Simulation summary

When an O atom (bonded to 2 In and 2 Zn; 3.99 Å from the defect) at interstitial H (charge +1; as a hydroxyl; nearest metals Zn at 2.5 Å, Zn at 2.6 Å, Zn at 2.6 Å, Zn at 2.7 Å and Zn at 2.9 Å) in amorphous In-Zn-O with In:Zn = 1:2 is calculated with r²SCAN (remark: such values missed their lab check; a learned potential made the glass), the quadrupole coupling C_Q of ¹⁷O is -1.89 MHz and the field-gradient asymmetry η is 0.38.